Computed values

Hg2 O3 Zn1 (Cmc21) by GGA-PBEsol -> a-axis length 10.60 angstrom, b 6.260 angstrom, c-axis length 5.563 angstrom, crystal density 9.258 g/cm^3, mean nearest-neighbour (NN) spacing 2.049 angstrom